Computed values

When Sr5Zr2Ti2NbN10 (space group #75) (wavelength: 1550, thickness: 10) is calculated with r2SCAN+rVV10, the variation of reflectance R with polarisation at 1550 nm is 49 points.